{"compound": "amorphous In-Zn mixed oxide with a molar In-to-Zn ratio of 5:1", "system": "O atom (neighbours Zn at 1.91 Å (which has 4 O), Zn at 1.94 Å (5 O), In at 2.07 Å (5 O), In at 2.34 Å (6 O)), quenched sample no. 5, free of defects, convolved with a 1 eV broadening function, energies calibrated on the observed peak of ZnO", "method": "r²SCAN with half a core hole", "remark": "such values missed their lab check; a learned potential made the glass", "O K-edge absorption onset at a cross section of 0.25 Mb [eV]": 531.70, "absorption-weighted mean photon energy ⟨E⟩ at the O K edge from 528 to 548 eV [eV]": 538.89, "E_peak (O K-edge XAS, peak 1 of 4) [eV]": 535.4, "hν at the 2nd of 4 O K-edge absorption maxima [eV]": 537.8, "O K-edge XAS peak energy E_peak (3rd of 4) [eV]": 541.2, "O K-edge XANES peak energy (peak 4 of 4) [eV]": 545.6}
{"compound": "InGaZnO4 in a low-density amorphous state at 4.75 g/cm³", "system": "O atom (neighbours Ga at 1.81 Å (which has 4 O), Zn at 1.89 Å (4 O), Zn at 1.93 Å (4 O)), quenched sample no. 8, free of defects, convolved with a 1 eV broadening function, energies calibrated on the observed peak of ZnO", "method": "r²SCAN with half a core hole", "remark": "such values missed their lab check; a learned potential made the glass", "O K-edge absorption onset at a cross section of 0.25 Mb [eV]": 532.20, "absorption-weighted mean photon energy ⟨E⟩ at the O K edge from 528 to 548 eV [eV]": 539.09, "E_peak (O K-edge XAS, peak 1 of 2) [eV]": 535.8, "hν at the 2nd of 2 O K-edge absorption maxima [eV]": 538.2}
{"compound": "a-In–Ga–Zn–O with cation ratio In:Ga:Zn = 5:1:6", "system": "O atom (neighbours Zn at 2.19 Å (which has 6 O), In at 2.19 Å (6 O), In at 2.22 Å (6 O), In at 2.27 Å (6 O)), quenched sample no. 7, free of defects, convolved with a 1 eV broadening function, energies calibrated on the observed peak of ZnO", "method": "LAK with a full core hole on r²SCAN geometries", "remark": "such values missed their lab check; a learned potential made the glass", "O K-edge absorption onset at a cross section of 0.25 Mb [eV]": 531.47, "absorption-weighted mean photon energy ⟨E⟩ at the O K edge from 528 to 548 eV [eV]": 538.04, "E_peak (O K-edge XAS, peak 1 of 2) [eV]": 533.2, "hν at the 2nd of 2 O K-edge absorption maxima [eV]": 538.3}
{"compound": "a-In–Ga–Zn–O with cation ratio In:Ga:Zn = 1:1:2", "system": "O atom (neighbours Ga at 1.96 Å (which has 5 O), Zn at 2.08 Å (5 O), In at 2.15 Å (6 O), In at 2.18 Å (5 O)), quenched sample no. 7, free of defects, convolved with a 1 eV broadening function, energies calibrated on the observed peak of ZnO", "method": "r²SCAN with a full core hole", "remark": "such values missed their lab check; a learned potential made the glass", "O K-edge absorption onset at a cross section of 0.25 Mb [eV]": 531.73, "absorption-weighted mean photon energy ⟨E⟩ at the O K edge from 528 to 548 eV [eV]": 538.87, "E_peak (O K-edge XAS, peak 1 of 2) [eV]": 533.8, "hν at the 2nd of 2 O K-edge absorption maxima [eV]": 538.8}
{"compound": "amorphous Ga-Zn oxide (Ga:Zn = 5:1)", "system": "O atom (neighbours Ga at 1.81 Å (which has 4 O), Zn at 1.96 Å (4 O), Zn at 2.13 Å (6 O)), defect-free, quenched sample 5, 1 eV broadening, energy scale calibrated to ZnO's measured peak", "method": "LAK with a full core hole on r²SCAN geometries", "remark": "such values missed their lab check; a learned potential made the glass", "O K-edge absorption onset at a cross section of 0.25 Mb [eV]": 531.47, "absorption-weighted mean photon energy ⟨E⟩ at the O K edge from 528 to 548 eV [eV]": 538.07, "E_peak (O K-edge XAS, peak 1 of 4) [eV]": 533.8, "hν at the 2nd of 4 O K-edge absorption maxima [eV]": 536.3, "O K-edge XAS peak energy E_peak (3rd of 4) [eV]": 539.8, "O K-edge XANES peak energy (peak 4 of 4) [eV]": 546.0}
{"compound": "a-In–Ga–Zn–O with cation ratio In:Ga:Zn = 3:1:2", "system": "O atom (neighbours In at 2.09 Å (which has 6 O), Zn at 2.15 Å (5 O), In at 2.21 Å (6 O), In at 2.29 Å (6 O)), quenched sample no. 7, free of defects, convolved with a 1 eV broadening function, energies calibrated on the observed peak of ZnO", "method": "LAK with a full core hole on r²SCAN geometries", "remark": "such values missed their lab check; a learned potential made the glass", "O K-edge absorption onset at a cross section of 0.25 Mb [eV]": 531.38, "absorption-weighted mean photon energy ⟨E⟩ at the O K edge from 528 to 548 eV [eV]": 538.23, "E_peak (O K-edge XAS, peak 1 of 2) [eV]": 533.7, "hν at the 2nd of 2 O K-edge absorption maxima [eV]": 537.8}
{"compound": "amorphous In-Ga mixed oxide with a molar In-to-Ga ratio of 1:2", "system": "O atom (neighbours Ga at 1.84 Å (which has 4 O), In at 2.03 Å (4 O), In at 2.23 Å (4 O); 3.54 Å from the defect) at an O vacancy (charge 0; the missing O was bonded to 1 In and 2 Ga; nearest metals In at 1.6 Å, Ga at 1.7 Å, Ga at 2.4 Å, Ga at 3.2 Å and Ga at 3.7 Å), spectrum broadened by 1 eV, photon energies calibrated using the experimental ZnO peak", "method": "LAK with a full core hole on r²SCAN geometries", "remark": "such values missed their lab check; a learned potential made the glass", "O K-edge absorption onset at a cross section of 0.25 Mb [eV]": 530.95, "absorption-weighted mean photon energy ⟨E⟩ at the O K edge from 528 to 548 eV [eV]": 538.26, "E_peak (O K-edge XAS, peak 1 of 4) [eV]": 533.7, "hν at the 2nd of 4 O K-edge absorption maxima [eV]": 536.6, "O K-edge XAS peak energy E_peak (3rd of 4) [eV]": 537.9, "O K-edge XANES peak energy (peak 4 of 4) [eV]": 540.0}
{"compound": "amorphous In-Zn mixed oxide with a molar In-to-Zn ratio of 1:2", "system": "O atom (neighbours Zn at 2.03 Å (which has 4 O), Zn at 2.06 Å (4 O), Zn at 2.11 Å (5 O), In at 2.38 Å (6 O)), quenched sample no. 1, free of defects, convolved with a 1 eV broadening function, energies calibrated on the observed peak of ZnO", "method": "LAK with a full core hole on r²SCAN geometries", "remark": "such values missed their lab check; a learned potential made the glass", "O K-edge absorption onset at a cross section of 0.25 Mb [eV]": 531.40, "absorption-weighted mean photon energy ⟨E⟩ at the O K edge from 528 to 548 eV [eV]": 537.80, "E_peak (O K-edge XAS, peak 1 of 3) [eV]": 534.0, "hν at the 2nd of 3 O K-edge absorption maxima [eV]": 536.9, "O K-edge XAS peak energy E_peak (3rd of 3) [eV]": 544.7}
{"compound": "amorphous Ga-Zn mixed oxide with a molar Ga-to-Zn ratio of 1:2", "system": "O atom (neighbours Zn at 1.96 Å (which has 4 O), Zn at 2.00 Å (4 O), Zn at 2.01 Å (4 O), Zn at 2.03 Å (5 O)), quenched sample no. 7, free of defects, convolved with a 1 eV broadening function, energies calibrated on the observed peak of ZnO", "method": "r²SCAN with a full core hole", "remark": "such values missed their lab check; a learned potential made the glass", "O K-edge absorption onset at a cross section of 0.25 Mb [eV]": 531.79, "absorption-weighted mean photon energy ⟨E⟩ at the O K edge from 528 to 548 eV [eV]": 538.67, "E_peak (O K-edge XAS, peak 1 of 4) [eV]": 533.8, "hν at the 2nd of 4 O K-edge absorption maxima [eV]": 535.7, "O K-edge XAS peak energy E_peak (3rd of 4) [eV]": 540.1, "O K-edge XANES peak energy (peak 4 of 4) [eV]": 542.7}
{"compound": "amorphous In-Ga-Zn oxide (In:Ga:Zn = 2:3:1)", "system": "O atom (neighbours Ga at 1.80 Å (which has 5 O), In at 2.04 Å (6 O), Zn at 2.13 Å (6 O)), defect-free, quenched sample 1, 1 eV broadening, energy scale calibrated to ZnO's measured peak", "method": "LAK with a full core hole on r²SCAN geometries", "remark": "such values missed their lab check; a learned potential made the glass", "O K-edge absorption onset at a cross section of 0.25 Mb [eV]": 531.72, "absorption-weighted mean photon energy ⟨E⟩ at the O K edge from 528 to 548 eV [eV]": 538.73, "E_peak (O K-edge XAS, peak 1 of 4) [eV]": 534.6, "hν at the 2nd of 4 O K-edge absorption maxima [eV]": 538.8, "O K-edge XAS peak energy E_peak (3rd of 4) [eV]": 540.5, "O K-edge XANES peak energy (peak 4 of 4) [eV]": 545.3}
{"compound": "a-In–Ga–Zn–O with cation ratio In:Ga:Zn = 2:1:3", "system": "O atom (neighbours Ga at 1.89 Å (which has 4 O), Zn at 1.96 Å (4 O), Zn at 2.07 Å (4 O), In at 2.38 Å (3 O); 3.18 Å from the defect) at an O vacancy (charge 0; the missing O was bonded to 2 In and 2 Zn; nearest metals In at 1.6 Å, Zn at 1.8 Å, In at 2.3 Å, Zn at 2.5 Å and Zn at 3.4 Å), spectrum broadened by 1 eV, photon energies calibrated using the experimental ZnO peak", "method": "r²SCAN with half a core hole", "remark": "such values missed their lab check; a learned potential made the glass", "O K-edge absorption onset at a cross section of 0.25 Mb [eV]": 531.60, "absorption-weighted mean photon energy ⟨E⟩ at the O K edge from 528 to 548 eV [eV]": 538.68, "E_peak (O K-edge XAS, peak 1 of 3) [eV]": 536.2, "hν at the 2nd of 3 O K-edge absorption maxima [eV]": 539.3, "O K-edge XAS peak energy E_peak (3rd of 3) [eV]": 546.2}
{"compound": "amorphous Ga-Zn mixed oxide with a molar Ga-to-Zn ratio of 2:1", "system": "O atom (neighbours Ga at 1.83 Å (which has 4 O), Ga at 1.87 Å (5 O), Zn at 1.98 Å (4 O)), quenched sample no. 3, free of defects, convolved with a 1 eV broadening function, energies calibrated on the observed peak of ZnO", "method": "r²SCAN with a full core hole", "remark": "such values missed their lab check; a learned potential made the glass", "O K-edge absorption onset at a cross section of 0.25 Mb [eV]": 532.71, "absorption-weighted mean photon energy ⟨E⟩ at the O K edge from 528 to 548 eV [eV]": 538.78, "E_peak (O K-edge XAS, peak 1 of 2) [eV]": 534.4, "hν at the 2nd of 2 O K-edge absorption maxima [eV]": 538.2}